DFT results

At the LDA level, SnS-structured monolayer SiGeSeTe with Si and Se uppermost and Ge and Te lowermost (uniform polarization reversal at fixed lattice) (remark: not checked against measurements; the gap closes away from the polar form, so it's sensitive to the k-mesh) shows a ferroelectric switching barrier of 67.97 meV per 4-atom cell.